First-principles data

Compound & Case & Method & Remark & net charge per unit area of the bottom Rh from Bader analysis [e/nm²] & net Bader charge per unit area of the TiN [e/nm²] & net charge per unit area of the top Rh from Bader analysis [e/nm²] \\
\hline
fcc Rh(111)/N-terminated rocksalt TiN(111)/fcc Rh(111) heterostructure with a TiN thickness of 3 atomic planes & bottom layer first, near-coincidence cell with 9, 7 and 9 surface unit cells, strain no more than 1.2%, twist angles between neighbouring crystals' close-packed directions θ$_{1}$ = 19°, θ$_{2}$ = 19°, parallel lead orientations (no twin) & r2SCAN & an idealized interface & 4.1 & -8.1 & 4.0 \\